Calculated properties

At the LAK on r2SCAN geometries level, an O atom (bonded to 2 Ga and 1 Zn; 2.58 Å from the defect) at an O vacancy (charge +2; the missing O was bonded to 2 In and 1 Ga; nearest metals In at 2.2 Å, Ga at 2.3 Å, Zn at 2.8 Å and In at 3.3 Å) in amorphous InGaZnO4 of low density (4.75 g/cm³) (remark: such values missed their lab check; a learned potential made the glass; includes a lasting rearrangement of the glass) shows a NQCC C_Q for ¹⁷O of 4.96 MHz.

According to ωB97M-V//r2SCAN+rVV10, NH3 adsorbed on a full inhibitor layer of (dimethylamino)trimethylsilane (bound by SiMe3(NMe2) + H* → SiC3H9* + C2H7N; 2.8 per nm²) on amorphous SiO2 with 4.1×10¹⁴ OH/cm² (1.45 nm² cell) (remark: r2SCAN+rVV10 missed its lab check on layers' densities and losses; one patch of a glass that a learned potential made; the slab has a lower form) has an energy change on adsorption of the intact molecule (negative if bound) of -0.37 eV.